Computed values

crystal & symmetry & case & method & remark & result \\
\hline
HfRb2Cl6 & Fm-3m & at the lattice parameters of Cs2HfCl6 & DFT (PBE) & - & minimum optical phonon frequency ω_min at the Γ point (imaginary modes negative) -26.87 cm⁻¹ \\
LaB2 & P6/mmm & +1.5% (11-20) biaxial strain & DFT (PBEsol) & - & cell volume per atom 13.5 Å3/atom \\
PdPTe & Cm & uniaxial strain ε = -1% along [100] & MACE-MPA-0 (machine-learned potential) & doubtful: it relaxed to a cell whose proportions differ from the given one's by over 8% & ΔE vs. the undeformed cell 0.239 meV per atom; longitudinal stress in uniaxial tension (+) or compression (−) -0.376 GPa \\
CoZnTe2 & P-4m2 & +1.5% biaxial strain in the (001) plane & r2SCAN meta-GGA & - & highest spin magnetic moment among all atomic sites 2.100 μB \\
TiPO4 & Cmcm & under biaxial strain of +1% in the (010) plane, other dimensions fixed & DFT (PBEsol) & - & average nearest-neighbour interatomic distance 1.622 Å; minimum first-shell coordination distance d_min of O 1.537 Å; longest O–neighbour distance in the first coordination sphere 1.584 Å \\
SnZr3S8 & - & 2D form & r2SCAN meta-GGA & - & calculated minimum direct energy gap 0.449 eV \\
In2GaYN4 & I-4 & - & DFT (PBEsol) & - & density 6.191 g/cc; average nearest-neighbour interatomic distance 2.053 Å; a 4.914 Å; unit-cell edge length c 9.868 Å; avg. NN distance at the Y site (4 neighbors) 2.224 Å \\
InBAlAs3 & Cm & - & PBE+D3(BJ) & doubtful & CBM effective mass 0.32 mₑ \\